Calculated properties

PBE0 gives CsCl-type potassium hydride (+1.2% equibiaxial strain in (001)) (remark: without LO-TO splitting) a top optical phonon of 374 cm-1.
SOGGA predicts that CsNO3 (Pmmn) (+2% biaxial strain in the (100) plane, other dimensions held) has an energy relative to the unstrained cell of 1.313 meV/atom and a mean in-plane stress, positive in tension of 0.937 GPa.